Simulation summary

* LaGa3 in C2/m, (001) surface, 6.9 Å film: r2SCAN+D4 work function 4.02 eV
* Co<sub>2</sub>Cu<sub>5</sub> in Immm, orthorhombic, (100) surface, d<sub>slab</sub> = 4.9 Å: PBEsol work function 4.53 eV
* Pd<sub>5</sub>NiGeSi<sub>2</sub> in Amm2, orthorhombic: PBEsol density of states within about 0.2 eV of the Fermi energy 0.214 states/eV per atom, G<sub>Hill</sub> 49.90 GPa, Young's modulus (Voigt–Reuss–Hill average) 137.7 GPa, ν<sub>H</sub> 0.380, speed of sound (longitudinal, polycrystalline) 5.155 km s⁻¹, polycrystalline transverse sound velocity 2.270 km s⁻¹
* Sn5Ge5Si2 in Cm, neutral Si vacancy (site 2 of 2), 36-atom cell: r2SCAN+SOC (remark: doubtful: a label or description may not fit the structure that was computed) density of states within about 0.4 eV of the Fermi energy 0.184 states/eV per atom
* VPt<sub>4</sub> in I4/m, tetragonal, (101) surface, d<sub>slab</sub> = 9.8 Å: r2SCAN average nearest-neighbor distance 2.615 angstrom, film thickness measured between the outermost atomic centers 8.933 angstrom, shortest interatomic contact 2.584 angstrom
* BaPdSn in P2<sub>1</sub>3, cubic: HSE06 density of states within about 0.4 eV of the Fermi energy 0.279 states/eV per atom
* Nb2Mo2CN3 in P2/m, (110) surface, 7.6 Å film: r2SCAN average nearest-neighbor distance 2.112 angstrom, film thickness measured between the outermost atomic centers 6.488 angstrom, shortest interatomic contact 2.049 angstrom
* KSrRhH<sub>6</sub> in F-43m, cubic, (110) surface, d<sub>slab</sub> = 5.4 Å: rev-vdW-DF2 electron affinity (EA) 1.87 eV
* Y<sub>4</sub>ScAlO<sub>9</sub> in P2<sub>1</sub>/c, monoclinic: r2SCAN effective mass of electrons 0.61 m_e
* PdNiCu<sub>2</sub> in R-3m, rhombohedral, (11-20) surface, d<sub>slab</sub> = 3.9 Å: HSEsol theoretical energy band gap 0.00 eV
* InGa<sub>4</sub>AsSb<sub>4</sub> in R3m, rhombohedral, (11-20) surface, d<sub>slab</sub> = 6.5 Å: LDA (remark: doubtful: it includes the strain energy of another functional's geometry) surface energy per unit area 0.63 J/m²
* Rh6Zn5B in Immm, (001) surface, 18.4 Å film: r2SCAN+SOC work function 4.71 eV
* Ti<sub>5</sub>MoCu<sub>2</sub> in I4/mmm, tetragonal, (100) surface, d<sub>slab</sub> = 11.1 Å: WC theoretical energy band gap 0.00 eV
* FeCoNi<sub>3</sub> in I4mm, tetragonal, (100) surface, d<sub>slab</sub> = 3.7 Å: HSE06 (remark: doubtful: the cells may be in different spin or electronic states, so their differences needn't come from the stated change) density of states within about 0.2 eV of the Fermi energy 0.328 states/eV per atom, electron spin polarization in an energy window around E<sub>F</sub> -22.33 %
* Y<sub>2</sub>SSe<sub>2</sub> in Immm, orthorhombic, neutral Se-on-S antisite defect (SeS), 35-atom cell, μ<sub>i</sub> = μ<sub>i</sub>(pure element): MS-B86bl (remark: doubtful: it includes the strain energy of another functional's geometry) defect formation energy 0.33 eV
* La<sub>2</sub>ZnVO<sub>6</sub> in R-3, rhombohedral, (11-20) surface, d<sub>slab</sub> = 5.6 Å: HSE12 (remark: doubtful: the result may have an error that comes from the set-up or the analysis) maximum spin magnetic moment on a single atom 0.784 Bohr magnetons
* WCo<sub>2</sub>Ni in P4/mmm, tetragonal: rev-vdW-DF2 (remark: doubtful: the average over energy may be far from the value at the Fermi level itself, and can even change the other way) density of states within about 0.4 eV of the Fermi energy 0.842 states/eV per atom
* Y<sub>6</sub>CoBr<sub>10</sub> in P-1, triclinic, (001) surface, d<sub>slab</sub> = 8.4 Å: optB88-vdW (remark: doubtful: the gap is so narrow that the bands may be crossed or inverted) theoretical energy band gap 0.10 eV
* TaMoS<sub>3</sub>Te in Pm, monoclinic, N substituting for S (NS) (site 1 of 6), 1 of 12 replaced: optB88-vdW ΔE<sub>sub</sub> 1.75 eV
* Ba3Ga4Si2 in C2/m, neutral Si interstitial, 27-atom cell, from the pure elements: r2SCAN defect formation energy 1.38 eV
* BaNi<sub>2</sub>SnSb in P4/nmm, tetragonal, (100) surface, d<sub>slab</sub> = 6.8 Å: BEEF-vdW density of states within about 0.2 eV of the Fermi energy 0.854 states/eV per atom
* Ga<sub>2</sub>SbS<sub>4</sub> in I4/m, tetragonal, (100) surface, d<sub>slab</sub> = 14.4 Å: rev-vdW-DF2 work function 5.70 eV
* Pd<sub>5</sub>SnSe in P4/mmm, tetragonal, neutral Se vacancy defect (VSe), 28 atoms per supercell: HSE06 density of states within about 0.4 eV of the Fermi energy 0.348 states/eV per atom
* V6MoRu in P4/mmm, Mn substituting for V (site 1 of 3), 1 in 24: r2SCAN unit-cell edge length a 4.222 angstrom, c-axis lattice parameter 5.995 angstrom, doped-site bond distance d<sub>avg</sub>, averaged over the 8 nearest neighbours 2.555 angstrom, ΔV<sub>atom</sub>/V<sub>atom</sub> -0.608 %